{"compound": "gas-phase reaction CH3C(CH3)NH → CH3C(CH3)N + H", "method": "rev-vdW-DF2//PBE0-D3(BJ)", "remark": "not checked against measurements", "molar reaction enthalpy at 298 K [kJ mol⁻¹]": 376.8}
{"compound": "homogeneous gas-phase protolytic reaction between AlF3 and HCl producing AlClF2 and HF", "method": "CCSD(T)//ωB97X-D3(BJ)", "ΔH of reaction at 298 K [kJ mol⁻¹]": 26.4}
{"compound": "gas-phase reaction Ga(NEt2) → GaH + EtN=CHMe", "method": "PBE0-D3(BJ)", "remark": "not checked against measurements", "enthalpy change of the reaction at 298 K [kJ mol⁻¹]": 164.5, "ΔS of reaction at T = 298 K and p = 1 bar [J/(mol K)]": 161}
{"compound": "the gas-phase protolysis TiCpCl3 + CH3OH → Ti(CH3O)CpCl2 + HCl", "method": "PBE0-D3(BJ)//ωB97X-D3(BJ)", "remark": "the same calculation in ωB97M-V missed its lab check on transition metals' reaction enthalpies", "ΔH of reaction at 298 K [kJ mol⁻¹]": 4.2}